Simulation summary

compound	space group	theory	result
Bi$_2$PdSr	P4/nmm	r2SCAN+rVV10	L* 81; CIELAB a* -2; b* value 32; C* value in CIELAB color space 32
KCu2TcCl8	P-1	r2SCAN+rVV10	mean atomic volume 25 Å³ per atom
NaOsBr5	C2/c	r2SCAN+rVV10	E(VB) − E(VB−1) in the spin channel of the valence-band maximum 0.00 eV
Pt$_2$PdPu	P4/mmm	r²SCAN	g(E$_F$) 0.65 per eV per atom
Mn$_8$O$_{21}$	P$\bar{1}$	r2SCAN+U	mean Bader charge on manganese atoms 2.03 e; mean Bader charge on oxygen atoms -0.77 e
Ni4(PO4)3	I-42d	r2SCAN+U	plasma energy ħω_p 0.54 eV; root-mean-square Fermi velocity 0.52 ×10⁵ m/s; bulk resistivity × electron mean free path 97.3 ×10⁻¹⁶ Ω m²; ω$_p$,min 0.49 eV; max. plasma freq. 0.56 eV; ρλ product along the best axis 92.1 ×10⁻¹⁶ Ω m²
ScY$_3$S$_4$	Cmmm	r²SCAN	elastic shear modulus 50.1 GPa; Young's modulus of elasticity 129 GPa; negative ratio of transverse to axial strain 0.29; density 4.50 g/cm³; bulk modulus of elasticity 101 GPa; universal anisotropy index A^U 2.4
FeK$_2$CsH$_6$	I4/mmm	r²SCAN	1s orbital population per H atom (occupied states) 1.4; H 1s-band center vs. VBM (occupied states) -3.15 eV
NaLi3Pa4O12	Im-3	r²SCAN	Pa quadrupolar asymmetry parameter η$_Q$ 0.00; zz component of the O electric-field-gradient tensor in its principal axis system -0.45 ×10²¹ V/m²; O quadrupolar asymmetry parameter η$_Q$ 0.98; magnitude of e²qQ/h at the O site 0.278 MHz; highest pure quadrupole resonance frequency of oxygen 0.074 MHz
AgVS$_2$O$_8$	R$\bar{3}$	r2SCAN+U	mean Bader atomic volume of silver 19.7 Å3; mean Bader atomic volume of vanadium 7.9 Å3; mean Bader atomic volume of sulfur 3.4 Å3; mean Bader atomic volume of oxygen 13.4 Å3
SmAsSe	P4/nmm	r²SCAN	5d orbital population per Sm atom (occupied states) 2.0; 4s orbital population per As atom (occupied states) 1.7; As 4s-band center vs. E$_F$ (occupied states) -10.35 eV; 4p orbital population per As atom (occupied states) 3.4; As 4p-band center vs. E$_F$ (occupied states) -2.58 eV; 4p orbital population per Se atom (occupied states) 4.6
RuCs$_2$Cl$_4$F$_2$	I4/mmm	r2SCAN+rVV10	mean atomic volume 27 Å³ per atom